Task: estimate the DFT (PBEsol) result for Nb substituting for Ti in TiSi2 (C2/c) (1 in 10).
Answer: substitution energy 0.4 eV

Task: estimate the DFT (PBEsol) result for Er substituting for Lu (site 2 of 2) in Lu2ZnO4 (C2/m) (1 in 8).
Answer: substitution energy 0.4 eV

Q: What does MS-B86bl give for a vanadium-on-Mn substitution in cubic Al12Mn (Im-3) (1 in 4) (remark: doubtful: it includes the strain energy of another functional's geometry)?
A: The substitution energy is 0.0 eV.

Task: estimate the hybrid DFT (HSE06) result for an In-on-B substitution in chalcopyrite CuBS2 (1 in 8) (remark: doubtful: it includes the strain energy of another functional's geometry).
Answer: substitution energy 0.5 eV

Task: estimate the r2SCAN+SOC result for a Hf-on-W substitution (site 1 of 2) in orthorhombic Co12W2TaTi (Amm2) (1 in 4) (remark: doubtful: it includes the strain energy of another functional's geometry).
Answer: substitution energy -0.7 eV

Task: estimate the DFT (r2SCAN) result for P substituting for O (6-fold site) in Ca6SnO8 (Fm-3m) (1 in 16).
Answer: substitution energy 8.3 eV

Task: estimate the hybrid DFT (HSE06) result for a Ni-on-Co substitution in tetragonal cobalt monoboride (CoB) (I41/amd) (1 in 16) (remark: doubtful: it includes the strain energy of another functional's geometry).
Answer: substitution energy -0.5 eV

Task: estimate the hybrid DFT (HSE06) result for a Ga-on-Hg substitution (site 1 of 3) in monoclinic HgCdTe2 (Pm) (1 in 6).
Answer: substitution energy 0.5 eV

Task: estimate the SCAN+rVV10 result for a Mo-on-W substitution in hexagonal WNb4C2N3 (P-6m2) (1 in 4) (remark: doubtful: it includes the strain energy of another functional's geometry).
Answer: substitution energy -0.3 eV

Q: What does DFT (r2SCAN) give for a Se-on-I substitution in rhombohedral Mo3S3I (R-3) (1 in 4)?
A: The substitution energy is 0.1 eV.

Task: estimate the hybrid DFT (HSE06) result for Sn substituting for Sb in Ti10Al3Sb3 (P-62m) (1 in 6).
Answer: substitution energy 0.7 eV

Task: estimate the SevenNet-0 (machine-learned potential) result for a Ce-on-Ti substitution in rocksalt titanium(IV) carbide (1 in 16).
Answer: substitution energy 3.0 eV

Task: estimate the MACE-MPA-0 (machine-learned potential) result for a Mg-on-Sc substitution in hexagonal Rh3ScB4 (P63/m) (1 in 4).
Answer: substitution energy 1.9 eV

Task: estimate the MACE-MPA-0 (machine-learned potential) result for a Ti-on-Sc substitution (site 3 of 3) in monoclinic Ru6ZrSc5 (C2/m) (1 in 10).
Answer: substitution energy -0.5 eV

Task: estimate the hybrid DFT (HSE06) result for Cd substituting for Al in LuAlB2O6 (R-3) (1 in 4).
Answer: substitution energy 8.2 eV

Q: What does PET-OMat-S (machine-learned potential) give for a Cu-on-Mg substitution in bridgmanite (magnesium metasilicate) (Pnma) (1 in 8)?
A: The substitution energy is 5.3 eV.